Calculations on the (10$\bar{1}$0) face of CoAuO$_{2}$ (P6$_{3}$/mmc) (non-spin-polarized) with DFT-r2SCAN yield a surface energy σ of 1.30 J m⁻².